Computed values

hydroxylated α-cristobalite SiO2(101) (single silanols, 4.9 OH/nm²), band of the skeletal bend at CH bonded to two C and Hf (the 2nd highest in wavenumber of 3 such; 2 modes per cell) at the reacting site after the step O-H* + Hf(MeCp)2Me(OMe) → O-Hf(MeCp)2Me* + MeOH, simulation cell of 1.6 nm²
functional: PBEsol
remark: not checked against measurements; the product may have lower forms; rough, from few k-points
per-cell infrared absorption intensity summed over x and y in the surface plane: 0.2 km/mol